Within r2SCAN, Cs₂BaS₂ (cesium barium sulfide) in Ibam, #72 is found to have a calculated density of 3.48 g/cm3, a formation energy ΔEcp relative to the most competing phases of 118 meV atom⁻¹ and an energy of cohesion of 3.45 eV/atom.

Within PBE, LaCrOS₂ in Pnma, #62 is found to have a calculated density of 5.08 g/cm3, a formation energy ΔEcp relative to the most competing phases of 5 meV atom⁻¹ and an energy of cohesion of 5.46 eV/atom.

BaC₆ (barium carbide) in P6₃/mmc, #194 was studied in r2SCAN, where its calculated density equals 4.06 g/cm3, its energy of cohesion equals 6.96 eV/atom and its total density of states (TDOS) at EF equals 0.21 per eV per atom.

Within r²SCAN+rVV10, Co₄I₃Br₉ in R32, #155 is found to have a calculated density of 4.28 g/cm3, a formation energy ΔEcp relative to the most competing phases of 119 meV atom⁻¹ and an energy of cohesion of 2.69 eV/atom.

Within r2SCAN, LuCo₂B₂ (lutetium cobalt boride) in I4/mmm, #139 is found to have a calculated density of 9.47 g/cm3, a formation energy ΔEcp relative to the most competing phases of -33 meV atom⁻¹, an energy of cohesion of 5.77 eV/atom and a total density of states (TDOS) at EF of 0.31 per eV per atom.

As measured, Cd3Sb2 (monoclinic) has a density of 7.07 g/cm³. Cd3Sb2 in P-1 was studied in r²SCAN+rVV10, where its calculated density equals 6.46 g/cm3, its formation energy ΔEcp relative to the most competing phases equals 15 meV atom⁻¹ and its energy of cohesion equals 1.97 eV/atom.

Within r2SCAN, Mn₄Co₄BP₃ in Pm, #6 is found to have a calculated density of 7.11 g/cm3, a formation energy ΔEcp relative to the most competing phases of 28 meV atom⁻¹, an energy of cohesion of 4.56 eV/atom and a total density of states (TDOS) at EF of 0.39 per eV per atom.

Within r2SCAN, LiAsTe₂ in Cc, #9 is found to have a calculated density of 5.02 g/cm3, a formation energy ΔEcp relative to the most competing phases of 23 meV atom⁻¹ and an energy of cohesion of 2.67 eV/atom.

Within PBE, Li₆SrNiO₆ (lithium strontium nickel oxide) in R-3m, #166 is found to have a calculated density of 3.62 g/cm3 and an energy of cohesion of 4.19 eV/atom.

LaLu2BiO6 in Pmn21 was studied in PBE, where its calculated density equals 8.83 g/cm3, its formation energy ΔEcp relative to the most competing phases equals 38 meV atom⁻¹ and its energy of cohesion equals 6.27 eV/atom.

Within r2SCAN, BaBeSi₂Te₆ in P1, #1 is found to have a calculated density of 4.95 g/cm3, a formation energy ΔEcp relative to the most competing phases of 22 meV atom⁻¹ and an energy of cohesion of 3.45 eV/atom.

Within PBE, intermetallic SrPt₂Hg₂ in I4/mmm, #139 is found to have a calculated density of 12.25 g/cm3, a formation energy ΔEcp relative to the most competing phases of 88 meV atom⁻¹, an energy of cohesion of 3.04 eV/atom and a total density of states (TDOS) at EF of 0.37 per eV per atom.

Lu₂ScO₄Br in Cmcm, #63 was studied in PBE, where its calculated density equals 7.11 g/cm3, its formation energy ΔEcp relative to the most competing phases equals 17 meV atom⁻¹ and its energy of cohesion equals 6.55 eV/atom.

Experiment gives Cr2O3 (R-3c) a density of 5.21 g/cm³ (corundum). corundum-type chromia was studied in r²SCAN+U, where its calculated density equals 5.20 g/cm3.

When Ag3Sb (dyscrasite) is measured, the density is 9.74 g/cm³ (natural mineral). Within r2SCAN, Ag3Sb in I-43m is found to have a calculated density of 9.37 g/cm3, a formation energy ΔEcp relative to the most competing phases of 85 meV atom⁻¹, an energy of cohesion of 2.70 eV/atom and a total density of states (TDOS) at EF of 0.32 per eV per atom.

SrAcMnFeO₆ in F-43m, #216 was studied in r²SCAN+U, where its calculated density equals 7.30 g/cm3.

YFe₄B₈ (yttrium iron boride) in Fmmm, #69 was studied in r2SCAN, where its calculated density equals 5.51 g/cm3, its formation energy ΔEcp relative to the most competing phases equals 412 meV atom⁻¹, its energy of cohesion equals 5.57 eV/atom and its total density of states (TDOS) at EF equals 0.26 per eV per atom.

NaGdTiO4 in P4/nmm was studied in r2SCAN, where its calculated density equals 5.52 g/cm3, its formation energy ΔEcp relative to the most competing phases equals 18 meV atom⁻¹ and its energy of cohesion equals 6.24 eV/atom.

Within r²SCAN+rVV10, NbSeCl in P21/m is found to have a calculated density of 5.13 g/cm3, an energy of cohesion of 4.87 eV/atom and a total density of states (TDOS) at EF of 0.494 per eV per atom.

NaAgFe₂Se₄ (sodium silver iron selenide) in I-4, #82 was studied in r²SCAN+rVV10, where its calculated density equals 4.70 g/cm3, its formation energy ΔEcp relative to the most competing phases equals 27 meV atom⁻¹ and its energy of cohesion equals 3.62 eV/atom.

Within PBE, intermetallic Ta₅Pt₆Sn₆ in Cm, #8 is found to have a calculated density of 12.55 g/cm3, a formation energy ΔEcp relative to the most competing phases of 42 meV atom⁻¹, an energy of cohesion of 5.91 eV/atom and a total density of states (TDOS) at EF of 0.54 per eV per atom.

Within r²SCAN+D4, W2MoTe6 in P-62m is found to have a calculated density of 7.95 g/cm3 and a formation energy ΔEcp relative to the most competing phases of 49 meV atom⁻¹.

Within r²SCAN+U, BeVSiO4 in Cmcm is found to have a calculated density of 3.84 g/cm3 and a formation energy ΔEcp relative to the most competing phases of 66 meV atom⁻¹.

Within r2SCAN, intermetallic MnPtGa in F-43m, #216 is found to have a calculated density of 10.01 g/cm3, a formation energy ΔEcp relative to the most competing phases of 107 meV atom⁻¹, an energy of cohesion of 4.47 eV/atom and a total density of states (TDOS) at EF of 0.43 per eV per atom.